Calculated properties

We ran DFT-r2SCAN on B7AsP6 (C2) and found that its bulk elastic modulus is 165 GPa.